DFT results

MACE-MPA-0 (machine-learned potential) run on BaNbAs2O8 (No. 164) finished: G_VRH = 28.46 GPa, aggregate Young's modulus Y (VRH) = 72.88 GPa, elastic stiffness coefficient c11 = 105.9 GPa, elastic stiffness coefficient c12 = 48.06 GPa, elastic stiffness coefficient c13 = 32.59 GPa, elastic stiffness coefficient c33 = 73.33 GPa
r2SCAN run on NiCo2Ge2 (No. 127), under 5 GPa finished: cell volume per atom = 11.6 A^3/atom
MACE-MPA-0 (machine-learned potential) run on NdBiSbO4I (No. 139) finished: cell volume per atom = 18.9 A^3/atom
PBEsol run on Mo3CoPt2Ni2 (No. 47) finished: heat of formation = -0.11 eV/atom
LDA run on FeCo10Ni (No. 25), under 20 GPa finished: total magnetic moment per atom = 1.17 Bohr magnetons per atom
HSE03 run on HgPbSSe (No. 10), under 6 GPa finished: theoretical band gap E_g = 0.00 eV
GW (G0W0@HSE06) run on Li2CdSiS2Se2 (No. 42) finished: theoretical band gap E_g = 3.69 eV
evGW0@r2SCAN run on TlSr2BiO5 (No. 71) finished: theoretical band gap E_g = 3.53 eV